First-principles data

GGA-PBEsol predicts that CuCa₂ (Pnma) has a longest distance from Ca to its first shell of neighbours of 3.298 Å.
GGA-PBEsol predicts that orthorhombic dicalcium silicide ([010] axis strained uniaxially by -3%) has a longest distance from Ca to its first shell of neighbours of 3.173 Å and a mean transverse strain of 1.115 %.